formula, symmetry, case, theory, remark, energy of substitution [eV]
ordered BaZr₀.₅Ti₀.₅O₃, "Fm3̄m, #225", "Rb_Ba, 1 in every 8 substituted", PET-MAD-S 1.6 (machine-learned potential), -, 3.80
ordered Ge₀.₅Si₀.₅O₂, "Cmmm, #65", "Sb_Si, 1 in every 4 substituted", DFT (LDA), doubtful: it includes the strain energy of another functional's geometry, 6.39
AlGa₅P₃As₃, "Pm, #6", "Te_As (site 2 of 3), 1 in every 6 substituted", DFT-r2SCAN, doubtful, 1.44
PbNi3SnS2, R-3m, "Ga substituting for Pb, 1 in 4", DFT-r2SCAN, doubtful: it includes the strain energy of another functional's geometry, -0.10
SiO2, P1, "B substituting for Si (site 2 of 4), 1 in 8", DFT-PBE, doubtful, 4.06
Al2PAs, P-4m2, "Zn substituting for Al (next to 4 P), 1 in 16", PET-OMat-S (machine-learned potential), -, 1.06
ordered Ga₀.₆Al₀.₄P₀.₆As₀.₄, "Cm, #8", "Se_As (next to 3 Al and 1 Ga), 1 in every 6 substituted", DFT-PBE, -, 0.48
GaLaBaO₄, "P2₁2₁2₁, #19", "Cd_Ga, 1 in every 4 substituted", PBE+D3(BJ), doubtful: it includes the strain energy of another functional's geometry, 3.82
PbAgLaSb, "P4/nmm, #129", "Cd_Ag, 1 in every 8 substituted", MACE-MPA-0 (machine-learned potential), -, -0.16
L-SbOF, "Pnma, #62", "S_F, 1 in every 8 substituted", PBE+D3(BJ), -, 4.35
Si2N2O, Cmc21, "Ga substituting for Si, 1 in 12", DFT-PBEsol, -, 4.21
Hf₃C₂N, "I4/mmm, #139", "W_Hf (next to 2 C and 4 N), 1 in every 15 substituted", MACE-MPA-0 (machine-learned potential), -, 3.36
SnSi₅, "P3m1, #156", "As_Si (site 2 of 5), 1 in every 20 substituted", r2SCAN+rVV10, -, 0.39
WS2, -, "As substituting for S in a sheet, 1 in 24", DFT-r2SCAN, doubtful, 2.28
B4 MgO, -, "Al_Mg, 1 in every 18 substituted", DFT-PBEsol, -, 0.60
MoTaS₂Se₂, "P3m1, #156", "P_S (next to 3 Ta), 1 in every 8 substituted", SevenNet-l3i5 (machine-learned potential), doubtful: it includes the strain energy of another functional's geometry, 1.29